First-principles data

InAl2BN4 (P-42m), +2.4% uniaxial strain along [001] | r2SCAN | wavenumber of the lowest-lying optical phonon at the Brillouin zone centre (negative if imaginary): 212.3 cm^-1 | average κL at 300 K: 37.07 W/m-K | lattice thermal conductivity perpendicular to the c axis at 300 K: 39.21 W/m-K | κL,c(300 K): 32.78 W/m-K | mean κ_lat of the monoisotopic crystal at T = 300 K: 37.34 W/m-K
lanthanum diselenide (LaSe2) (P2_1/c, monoclinic) | HSE06 | calculated smallest valence-to-conduction band gap at the same k-point: 1.294 eV